SiOCH(CH2N(CH3)2)(CH3) adsorbed on Si-terminated NiSi2(111) by rev-vdW-DF2 → shortest bond from adsorbate N to surface Si 2.15 Å, shortest bond from adsorbate O to surface Si 1.81 Å, shortest bond from adsorbate Si to surface Ni 2.46 Å, shortest bond from adsorbate Si to surface Si 2.46 Å, longest C-C bond length within the adsorbate 1.54 Å, longest C-N bond length within the adsorbate 1.50 Å
benzotriazole adsorbed on bare NiSi(010), in the setting Pnma, whose b is the shortest axis, molecular adsorption, coverage 0.89 nm⁻² by rev-vdW-DF2 (remark: may include a relaxation of the slab itself; the thin slab distorts; the surface is metastable, as it has a lower form) → shortest bond from adsorbate N to surface Si 1.82 Å
SiH3N(CH3)2 adsorbed on Si-terminated IrSi(011) (axes b < a < c) precovered with 3.8 PF3 per nm², periodic surface cell of 1.57 square nanometres by rev-vdW-DF2 → shortest bond from adsorbate N to surface Si 2.08 Å, C-N bond length within the adsorbate 1.50 Å, N-Si bond length within the adsorbate 1.85 Å, longest Si-H bond length within the adsorbate 1.49 Å
(CH3)3CN adsorbed on Si-terminated tetragonal MoSi2(112) by rev-vdW-DF2 → shortest bond from adsorbate N to surface Si 1.80 Å, shortest bond from adsorbate N to surface Mo 2.31 Å, longest C-C bond length within the adsorbate 1.54 Å, C-N bond length within the adsorbate 1.52 Å
CH3NH2 on Si-terminated RhSi(011) (MnP prototype, axes b < a < c) by rev-vdW-DF2 → shortest bond from adsorbate N to surface Si 1.97 Å, C-H bond length within the adsorbate 1.10 Å, C-N bond length within the adsorbate 1.49 Å, N-H bond length within the adsorbate 1.03 Å
NH/C54-TiSi2(001), clean surface, molecular adsorption, coverage 0.64 nm⁻² by RPBE (remark: may include a relaxation of the slab itself; the thin slab distorts; the surface is metastable, as it has a lower form) → shortest bond from adsorbate N to surface Si 1.86 Å
NH2 adsorbed on Si-terminated TiSi(210) (axes b < c < a) by rev-vdW-DF2 → shortest bond from adsorbate N to surface Si 1.88 Å, shortest bond from adsorbate N to surface Ti 2.16 Å, longest N-H bond length within the adsorbate 1.03 Å
SiCl2N(CH3)2 adsorbed on CoSi2(110) exposing both Co and Si atoms by rev-vdW-DF2 → shortest bond from adsorbate N to surface Si 2.05 Å, shortest bond from adsorbate Si to surface Co 2.19 Å, shortest bond from adsorbate Si to surface Si 2.78 Å, C-N bond length within the adsorbate 1.49 Å, N-Si bond length within the adsorbate 1.92 Å, Si-Cl bond length within the adsorbate 2.10 Å
SiN on the silicon-terminated PtSi(011) surface, Miller index referred to axes b < a < c by rev-vdW-DF2 → shortest bond from adsorbate N to surface Si 1.70 Å, shortest bond from adsorbate Si to surface Pt 2.43 Å, shortest bond from adsorbate Si to surface Si 2.60 Å, N-Si bond length within the adsorbate 1.67 Å
atomic N adsorbed on amorphous SiO2 with 4.1 Si-CH3 per nm², areal density of adsorbates: 0.69 nm⁻² by r2SCAN+rVV10 (remark: one small patch, and a learned potential made the glass; at best metastable, as a reacted form is lower in r2SCAN+rVV10; a bond of the surface opens) → shortest bond from adsorbate N to surface Si 1.80 Å, shortest bond from adsorbate N to surface O 1.39 Å
SiH2N(CH3)2 adsorbed on Si-terminated TaSi2(10-12) by rev-vdW-DF2 → shortest bond from adsorbate N to surface Si 1.92 Å, shortest bond from adsorbate Si to surface Ta 2.64 Å, shortest bond from adsorbate Si to surface Si 2.64 Å, longest C-N bond length within the adsorbate 1.49 Å, N-Si bond length within the adsorbate 1.94 Å, Si-H bond length within the adsorbate 1.50 Å
SiI3N(CH3)2/t-WSi2(112) (Si-terminated) by rev-vdW-DF2 → shortest bond from adsorbate N to surface Si 2.15 Å, C-N bond length within the adsorbate 1.50 Å, N-Si bond length within the adsorbate 1.84 Å, longest Si-I bond length within the adsorbate 2.48 Å
NH3/β-Si3N4(10-10) adsorption system, bare surface, molecular adsorption, coverage 0.76 nm⁻² by r2SCAN+rVV10 → shortest bond from adsorbate N to surface Si 1.90 Å, largest change in N-H bond length on adsorption 0.007 Å
NH adsorbed on the ScSi (010) face terminated by scandium and silicon (c axis shortest, b axis longest) by rev-vdW-DF2 (remark: the program warned about an electronic state) → shortest bond from adsorbate N to surface Si 1.86 Å, shortest bond from adsorbate N to surface Sc 2.16 Å, N-H bond length within the adsorbate 1.03 Å
NH adsorbed on Si-terminated ZrSi2(021) (axes c < a < b) by rev-vdW-DF2 → shortest bond from adsorbate N to surface Si 1.77 Å, shortest bond from adsorbate N to surface Zr 2.29 Å, N-H bond length within the adsorbate 1.02 Å
NH adsorbed on CoSi(100) exposing both Co and Si atoms by rev-vdW-DF2 → shortest bond from adsorbate N to surface Si 1.80 Å, shortest bond from adsorbate N to surface Co 1.96 Å, N-H bond length within the adsorbate 1.02 Å
(CH3)3CNH on Si-terminated Mo3Si(110) by rev-vdW-DF2 → shortest bond from adsorbate N to surface Si 1.83 Å, shortest bond from adsorbate N to surface Mo 2.35 Å, longest C-C bond length within the adsorbate 1.54 Å, C-N bond length within the adsorbate 1.51 Å
N(CH3)2 adsorbed on Ru/Si-terminated CsCl-type RuSi(110) by rev-vdW-DF2 → shortest bond from adsorbate N to surface Si 1.86 Å, shortest bond from adsorbate N to surface Ru 2.34 Å, longest C-H bond length within the adsorbate 1.11 Å, longest C-N bond length within the adsorbate 1.48 Å
MeNH2 adsorbed on bare Si(100), with buckled dimers (p(2×2)), molecular adsorption, coverage 0.85 nm⁻² by r2SCAN+rVV10 → shortest bond from adsorbate N to surface Si 1.94 Å, largest change in C-N bond length on adsorption 0.024 Å, largest change in C-H bond length on adsorption -0.010 Å, largest change in N-H bond length on adsorption 0.009 Å
atomic N surface species on the Si-terminated (110) face of Mo5Si3 by rev-vdW-DF2 → shortest bond from adsorbate N to surface Si 1.80 Å, shortest bond from adsorbate N to surface Mo 1.99 Å
SiIN(CH3)2 on Si-terminated NbSi2(10-12) by rev-vdW-DF2 → shortest bond from adsorbate N to surface Si 1.95 Å, shortest bond from adsorbate Si to surface Si 2.50 Å, shortest bond from adsorbate Si to surface Nb 2.62 Å, C-N bond length within the adsorbate 1.48 Å, N-Si bond length within the adsorbate 1.93 Å, Si-I bond length within the adsorbate 2.55 Å